Computed values

(10$\bar{1}$0)-oriented CdSe surface [#186], top layer a half layer of Cd$_2$Se$_2$, then CdSe, from the bulk band edges
functional: r2SCAN+rVV10
valence band maximum below the vacuum level: 6.1 eV
measured: CdSe (phase not stated): ionisation energy = 6.62 eV (photothreshold)

(110)-oriented Ba$_2$MgMoO$_6$ surface [#225], top layer 2 O, then Ba$_2$MgMoO$_2$, from the bulk band edges
functional: DFT-r2SCAN
valence band maximum below the vacuum level: 6.1 eV